Computed values

the Ti-Ru compound Ti2Ru [P-3m1] was studied in PBEsol, where its elastic modulus C13 equals 150.2 GPa, its elastic modulus C33 equals 222.3 GPa, its elastic modulus C44 equals 81.95 GPa, its maximum site-projected spin moment equals 0.725 μB, its Hill-averaged Poisson ratio equals 0.346 and its polycrystalline longitudinal sound velocity equals 5.982 km/s. Mn2CoAl3 [P4/mmm] was studied in PBEsol, where its elastic modulus C13 equals 119.0 GPa, its elastic modulus C33 equals 162.6 GPa, its elastic modulus C44 equals 142.5 GPa, its maximum site-projected spin moment equals 2.247 μB, its magnetocrystalline anisotropy energy (MAE, easy axis positive) equals 0.108 meV atom⁻¹ and its volumetric magnetocrystalline anisotropy Kmc (positive for easy axis, negative for easy plane) equals 1.407 MJ/m³. the Ni-Ta-Al compound Ni2TaAl [P4/mmm] was studied in PBEsol, where its elastic modulus C13 equals 162.1 GPa, its elastic modulus C33 equals 278.9 GPa, its elastic modulus C44 equals 133.1 GPa, its Hill-averaged Poisson ratio equals 0.315, its polycrystalline longitudinal sound velocity equals 5.427 km/s and its polycrystalline shear wave velocity equals 2.822 km/s. Within r²SCAN, the Mn-Pd-Pt-Ni compound MnPd2PtNi4 [P4/mmm] is found to have an elastic modulus C13 of 157.3 GPa, an elastic modulus C33 of 243.8 GPa, an elastic modulus C44 of 100.8 GPa, a maximum site-projected spin moment of 3.963 μB, a Hill-averaged Poisson ratio of 0.320 and a polycrystalline longitudinal sound velocity of 5.089 km/s.